DFT results

tetragonal Rb$_{2}$GeClBr$_{5}$ [I4mm, tetragonal], with the lattice vectors of Cs$_{2}$GeClBr$_{5}$
functional: HSE
computed band-gap energy: 2.3 eV

SnSi3C2Ge2 [Cm], at 1.5 GPa
functional: SCAN
N(E) within ~0.2 eV of E$_{F}$: 0.225 states/eV per atom

monoclinic Zr$_{5}$TaRu$_{8}$Ga$_{2}$ [P2/m, monoclinic], +1.6% isotropic strain within the (100) plane
functional: r²SCAN
V/N: 16 Å3/atom

tetragonal PdNiAu$_{6}$ [I4/mmm, tetragonal], -2% isotropic strain within the (001) plane
functional: GGA-PBEsol
N(E) within ~0.2 eV of E$_{F}$: 0.515 states/eV per atom
strain energy: 3.771 meV per atom
⟨σ$_{∥}$⟩ (tension positive): -1.946 GPa

trigonal NbSn$_{3}$SSe$_{7}$ [P3m1, trigonal]
functional: SCAN+rVV10
heat of formation: -0.5 eV atom⁻¹

Zr6AlCrO2 [Amm2], at 2 GPa
functional: GGA-PBEsol
V/N: 16 Å3/atom

tetragonal LaMnGe [P4/nmm, tetragonal]
functional: DFT-LDA
total magnetic moment per atom: 0.5 μ_B/atom

orthorhombic Pb$_{2}$Ga$_{2}$O$_{5}$ [Immm, orthorhombic], with the lattice vectors of Pb$_{2}$Al$_{2}$O$_{5}$
functional: GW (G₀W₀@HSE06)
computed band-gap energy: 3.7 eV